{"compound": "L12 Pt₃Cr", "space_group": "Pm3̄m, No. 221", "system": "+0.75% biaxial strain parallel to (110)", "method": "PBEsol", "remark": "without LO-TO splitting", "highest-frequency Γ mode without LO–TO splitting [cm^-1]": 206}
{"compound": "AuRh₅", "space_group": "P4/mmm, No. 123", "system": "in the unit cell of Pt₅Au", "method": "HSE06", "remark": "without LO-TO splitting", "highest-frequency Γ mode without LO–TO splitting [cm^-1]": 194}